Simulation summary

Formula, Space group, Case, Functional, Surface energy [J/m^2]
(102) C7H6CuMo2N4O7 surface, "P-1, No. 2", "outermost layer O, subsurface O and OH", r2SCAN+rVV10, 0.24
(0001) As2 Ni1 O6 surface, "P-31m, No. 162", "outermost layer a half layer of Ni, subsurface 3 O", r2SCAN+U, 0.94
(10-10) Ge9 Pd25 surface, "P-3, No. 147", "outermost layer Pd, subsurface Pd and Pd4Ge3", r²SCAN, 1.43
LiRuO2, Pnnm, "(100) surface, ending in O over LiRu", r²SCAN, 1.59
(110) Mg3 Nb2 O8 surface, "C2/m, No. 12", "outermost layer a half layer of Mg, subsurface O, O, Mg and Nb", r²SCAN, 1.09
FePdTeO6, P42nm, "(100) surface, ending in O over 2 O", r²SCAN, 1.03
(100) La2 Mg1 Se5 Zn1 surface, "Cmc2_1, No. 36", "outermost layer La2 Mg1 Se5 Zn1, subsurface La2 Mg1 Se5 Zn1", r²SCAN, 0.92
Mn3Pd7, C2/m, "(001) surface, ending in half a plane of Mn over Pd and Pd", r²SCAN, 1.79
(10-11) Ag5 Ba1 surface, "P6/mmm, No. 191", "outermost layer a half layer of Ag, subsurface Ag and BaAg2", r²SCAN, 0.78
Ca2Ru3O8, C2/m, "(100) surface, ending in Ca over 2 O", r²SCAN, 1.09
Mg3Au2Sn, P4/mmm, "(101) surface, ending in Au over Mg", r²SCAN, 0.92
(001) B1 Ca1 N1 Rh1 surface, "P4/nmm, No. 129", "outermost layer CaN, subsurface B", r²SCAN, 0.90
(101) In1 O1 Sc2 Y1 surface, "P4/mmm, No. 123", "outermost layer a half layer of YSc, subsurface ScInO", r²SCAN, 1.32
(010) In4 Sr3 Zn2 surface, "C2/m, No. 12", "outermost layer In4 Sr3 Zn2, subsurface In4 Sr3 Zn2", r²SCAN, 0.86
(10-11) Li1 S2 Sc1 surface, "R-3m, No. 166", "outermost layer a half layer of Li, subsurface S", r²SCAN, 0.73
(010) Cd1 Cu2 S1 Se3 Si1 surface, "Cm, No. 8", "outermost layer Cu, subsurface Se", r²SCAN, 0.54